[r2SCAN meta-GGA] In2Y7Se3 (space group C2/m), (001) biaxial strain, ε = -1.5%: strain energy Es = 3.661 meV/atom, mean biaxial stress (tension positive) = -1.433 GPa
[r2SCAN meta-GGA] ZnMgC (space group P-43m): ΔHf = 0.3 eV/atom
[HSE06 hybrid DFT] W4GeC2As (space group P-6m2): ΔHf = 0.2 eV/atom
[rev-vdW-DF2] silicon tetrachloride (space group C2/c) (remark: doubtful): hole effective mass (harmonic mean over directions) = 3.336 m_e
[MACE-MPA-0 (machine-learned potential)] MnBa2Se4 (space group Fmmm) (remark: not the ground state): mean atomic volume = 29 Å^3/atom
[r2SCAN meta-GGA] AlRu5Mo4 (space group P4/mmm): calculated density = 10.59 g/cm3, mean NN distance = 2.668 angstrom, lattice parameter a = 2.831 angstrom, c-axis length = 17.92 angstrom, mean first-shell distance ⟨R⟩ for the Mo site = 2.830 angstrom
[r2SCAN meta-GGA] SnAg6SO8 (space group I41/amd), (110) biaxial strain, ε = +1%: lattice parameter a = 7.072 angstrom, c-axis length = 18.77 angstrom, calculated density = 6.555 g/cm3, mean NN distance = 1.917 angstrom, minimum first-shell coordination distance d_min of S = 1.484 angstrom, maximum distance from S to its first-shell neighbors = 1.484 angstrom
[HSE06 hybrid DFT] Heusler FeCo2Ge (space group Fm-3m): elastic tensor component C44 = 137.0 GPa, maximum atom-resolved spin moment = 3.309 μB, Voigt-Reuss-Hill Poisson ratio ν_VRH = 0.273, longitudinal sound velocity vl (polycrystalline) = 6.213 km s⁻¹, transverse elastic wave velocity in the polycrystal = 3.473 km s⁻¹, Debye characteristic temperature from elastic data = 507.2 K